{"formula": "gaseous SbF2Cl", "case": "name: chlorodifluoroantimony", "xc": "binary-encounter-Bethe (BEB) theory on Hartree-Fock orbitals with an ωB97M-V threshold", "remark": "not checked against measurements", "total electron-impact ionization cross section at 12 eV [Å²]": 0.0459, "total electron-impact ionization cross section at 15 eV [Å²]": 0.614, "total electron-impact ionization cross section at 20 eV [Å²]": 2.12, "total electron-impact ionization cross section at 30 eV [Å²]": 4.76, "total electron-impact ionization cross section at 50 eV [Å²]": 7.20, "total electron-impact ionization cross section at 70 eV [Å²]": 7.93}